Calculated properties

gaseous Fe(C11H5F6N3)(hfac)2 (C11H5F6N3 has SMILES FC(F)(F)c1cc(C(F)(F)F)nc(-c2ccccn2)n1), derived from the crystal (space group P21/c, 4 formula units per primitive cell) by rev-vdW-DF2 -> μ 7.02 D, ⟨Fe–O⟩ 2.038 Å, ⟨Fe–N⟩ 2.145 Å
gaseous RhH(Me-amd)Br(CO)2, Me-amd: N,N'-dimethylacetamidinate by ωB97X-D3(BJ) -> μ 3.90 D
gaseous WO2BrCl by ωB97X-D3(BJ) -> μ 1.94 D
gaseous GaC12H26NO3, the monomer of Ga2(C11H23NO3)2(Me)2 (C11H23NO3 has SMILES COCCN(CC(C)(C)[O-])CC(C)(C)[O-]), from the crystal with space group P-1, 1 formula unit per primitive cell, hypothetical packing copied from the Al analogue by rev-vdW-DF2 -> μ 5.45 D, lowest vibrational frequency in the harmonic approximation 23 cm⁻¹
gaseous Cu4Ni2(dmae)4(acac)2(OH)2Cl4, derived from the crystal (space group P21/c, 2 formula units per primitive cell) by rev-vdW-DF2 -> μ 0.43 D, lowest vibrational frequency in the harmonic approximation 16 cm⁻¹, ⟨Cu–Cl⟩ 2.222 Å, ⟨Ni–O⟩ 2.038 Å, ⟨Cu–N⟩ 2.053 Å, ⟨Cu–O⟩ 2.080 Å
gaseous Co(acac)(C4H6), name: (acetylacetonato)(butadiene)cobalt by ωB97M-V without VV10//ωB97X-D3(BJ) (remark: spin-contaminated) -> dipole moment μ 1.15 D
gaseous W((CH3)3CN)2(N(CH3)2)(CH3O) by ωB97X-D3(BJ) -> μ 1.56 D
gaseous Ni(EtCp)(CH3) by ωB97X-D3(BJ) -> μ 1.35 D
gaseous WOCl3F by ωB97X-D3(BJ) -> μ 0.60 D
gaseous RuH(PhEt)F, PhEt: ethylbenzene by ωB97X-D3(BJ) -> μ 5.59 D
gaseous SbCl2(NEtMe), name: dichloro(ethylmethylamido)antimony by ωB97M-V without VV10//ωB97X-D3(BJ) -> dipole moment μ 3.40 D
gaseous Ru((CH3)3CNH)F4 by ωB97X-D3(BJ) -> μ 5.93 D
gaseous Fe(C16H21N) (C16H21N has SMILES CCCCN(Cc1ccc[cH-]1)C[c-]1cccc1), derived from the crystal (space group P21/c, 4 formula units per primitive cell) by rev-vdW-DF2 -> μ 0.69 D, ⟨Fe–C⟩ 2.024 Å
gaseous GaC11H31OSi3, the monomer of Ga2(CH2SiMe3)4(OSiMe3)2 (CH2SiMe3 has SMILES C[Si](C)(C)[CH2-]), from the crystal with space group P-1, 2 formula units per primitive cell, hypothetical packing copied from the In analogue by rev-vdW-DF2 -> μ 1.64 D
gaseous PtCp(OH)3 by ωB97X-D3(BJ) -> μ 5.32 D
gaseous TiH3Cp by ωB97X-D3(BJ) -> μ 2.20 D
gaseous Ru(C2H5)(cod)I(CO)2, cod: 1,5-cyclooctadiene by ωB97X-D3(BJ) -> μ 6.40 D
gaseous Sr(C13H25N2)2 (C13H25N2 has SMILES CC(=CC(C)=NC(C)(C)C)[N-]C(C)(C)C), derived from the crystal (space group P21/c, 4 formula units per primitive cell) by rev-vdW-DF2 -> μ 0.56 D, ⟨Sr–N⟩ 2.486 Å, ⟨Sr–C⟩ 3.013 Å
gaseous W(CH3O)2Cl4 by ωB97X-D3(BJ) -> μ 1.73 D
gaseous RhHClF(PF3) by ωB97X-D3(BJ) -> μ 1.76 D
gaseous MoH3Cp(CO)2 by ωB97X-D3(BJ) -> μ 3.63 D
gaseous Pt(CH3N(CH3)NH)(acac), acac: acetylacetonate by ωB97X-D3(BJ) -> μ 2.89 D
gaseous Mo(OC6H5)(OH)Cl4 by ωB97X-D3(BJ) -> μ 3.42 D
gaseous Mo(OOH)F4 by ωB97X-D3(BJ) -> μ 2.51 D
gaseous TiH(vinyl)3, name: hydridotrivinyltitanium by ωB97M-V without VV10//ωB97X-D3(BJ) -> dipole moment μ 0.27 D
gaseous SiHI2OOH by ωB97X-D3(BJ) -> μ 1.08 D
gaseous Mo(OH)4F2 by ωB97X-D3(BJ) -> μ 1.56 D
gaseous W(CH3C(O)O)Cl4 by ωB97X-D3(BJ) -> μ 3.50 D
gaseous RuO(CH3)2F2 by ωB97X-D3(BJ) -> μ 0.91 D
gaseous Mg(HCOO)Cp by ωB97X-D3(BJ) -> μ 0.26 D
gaseous MgCp(CF3), name: (cyclopentadienyl)(trifluoromethyl)magnesium by ωB97M-V without VV10//ωB97X-D3(BJ) -> dipole moment μ 4.15 D
gaseous Ti(OH)2Br2 by ωB97X-D3(BJ) -> μ 0.85 D